Computed values

Within MACE-MPA-0 (machine-learned potential), a neutral In-on-As antisite (site 6 of 7) in In5Al2As7 (P1) (28-atom cell, from the pure elements) is found to have an E_form of 1.77 eV.
Neutral Mn on the Cl site (Mn_Cl) in MnN4H8Cl2 (bis(hydrazine)manganese(II) chloride) (C2/m) (30-atom cell, from the pure elements) was studied in HSE06, where its E_form equals 6.44 eV.
Neutral Ti on the W site (Ti_W) in WTiO4 (P21) (24-atom cell, from the pure elements) was studied in PBEsol, where its E_form equals -3.88 eV.
A neutral Te vacancy (site 1 of 2) in La4AsTe3 (R-3m) (32-atom cell, from the pure elements) was studied in PBEsol, where its E_form equals 4.06 eV.
Within r2SCAN+rVV10, a neutral Ni vacancy (12-fold site) in LaNi6Si4 (P-6m2) (33-atom cell, from the pure elements) is found to have an E_form of 1.55 eV.
Within r2SCAN, a neutral Y self-interstitial (Y_i) in YNi3Zn2 (Cmmm) (36-atom cell, from the pure elements) is found to have an E_form of 3.70 eV.
Within HSE06, a neutral Te vacancy (V_Te) in La6BiSb3Te2 (P-1) (36-atom cell, from the pure elements) (remark: doubtful: it includes the strain energy of another functional's geometry) is found to have an E_form of 4.45 eV.
Within PBEsol, a neutral Bi vacancy (V_Bi) in cubic potassium bismuthide (32-atom cell, K-rich) (remark: doubtful) is found to have an E_form of 1.10 eV.
A neutral Pt vacancy (V_Pt) (11-fold site) in Pt5AlSn (P4/mmm) (28-atom cell, from the pure elements) was studied in MACE-MPA-0 (machine-learned potential), where its E_form equals 1.16 eV.
Within PET-OMat-S (machine-learned potential), neutral S on the Mn site (S_Mn) in BaLaMn2S5 (P4/mmm) (36-atom cell, from the pure elements) (remark: not the ground state) is found to have an E_form of 1.06 eV.
Within optB88-vdW, a neutral Ge vacancy (V_Ge) in IrGeP (Pmn21) (24-atom cell, from the pure elements) (remark: doubtful: it includes the strain energy of another functional's geometry) is found to have an E_form of 2.45 eV.
A neutral N vacancy (V_N) (site 1 of 2) in Hf5CN4 (I4/mmm) (50-atom cell, from the pure elements) was studied in BEEF-vdW (remark: doubtful: it includes the strain energy of another functional's geometry), where its E_form equals 3.33 eV.
Within HSE06, neutral Au on the Rh site (Au_Rh) in Sc3RhAu2 (P4/mmm) (24-atom cell, from the pure elements) (remark: doubtful: it includes the strain energy of another functional's geometry) is found to have an E_form of 0.99 eV.
Within PET-OMat-S (machine-learned potential), a neutral Al vacancy (V_Al) in Mn2AlSi (P4/mmm) (32-atom cell, from the pure elements) is found to have an E_form of 2.17 eV.
Within HSE06, neutral Mn on the Sb site (Mn_Sb) in CrMnRuSb (F-43m) (32-atom cell, from the pure elements) (remark: doubtful: it includes the strain energy of another functional's geometry) is found to have an E_form of 0.89 eV.
Within r2SCAN, a neutral Ni-on-Zn antisite in HfNi2ZnAl4 (I4/mmm) (32-atom cell, from the pure elements) is found to have an E_form of 0.36 eV.
The neutral B interstitial (B_i) in Sr2CaCu2 (P4/mbm) (30-atom cell, from the pure elements) was studied in HSE06 (remark: doubtful: it includes the strain energy of another functional's geometry), where its E_form equals 1.45 eV.
A neutral W vacancy in TaWS4 (P-6m2) (24-atom cell, from the pure elements) was studied in LDA (remark: doubtful: it includes the strain energy of another functional's geometry), where its E_form equals 6.49 eV.
Within PBEsol, the neutral C interstitial (C_i) in La6PtSe3S2 (P-1) (36-atom cell, from the pure elements) is found to have an E_form of 2.29 eV.
A neutral Hf vacancy (V_Hf) (site 2 of 3) in Hf3S4Te2 (P3m1) (36-atom cell, from the pure elements) was studied in HSE06+D3(BJ) (remark: doubtful: it includes the strain energy of another functional's geometry), where its E_form equals 7.91 eV.
Neutral N on the P site (N_P) in B3N2P (C222) (24-atom cell, from the pure elements) was studied in r2SCAN, where its E_form equals -2.56 eV.
A neutral As vacancy (V_As) (site 2 of 2) in Sr8AuAs5 (I-4) (28-atom cell, from the pure elements) was studied in MACE-MPA-0+D3(BJ) (machine-learned potential), where its E_form equals 2.77 eV.
A neutral H vacancy (V_H) (4-fold site) in CsNa2H3 (Immm) (30-atom cell, from the pure elements) was studied in PBEsol, where its E_form equals 0.97 eV.
Within SOGGA, a neutral Ge vacancy (V_Ge) in Ca3PdIn3Ge2 (P31m) (27-atom cell, from the pure elements) (remark: doubtful: it includes the strain energy of another functional's geometry) is found to have an E_form of 1.28 eV.